Task: estimate the DFT (LDA) result for neutral Mg_Zn (site 2 of 3) in monoclinic ordered Mg0.5Zn0.5Se (space group Cm) (supercell size: 24 atoms, reference: pure elements) (remark: doubtful: it includes the strain energy of another functional's geometry).
Answer: ΔE_f -1.07 eV

Task: estimate the hybrid DFT (HSE06) result for a neutral Te interstitial in Sc3Te4 (space group Pbam) (28-atom cell, Sc-rich) (remark: doubtful: it includes the strain energy of another functional's geometry).
Answer: ΔE_f 4.25 eV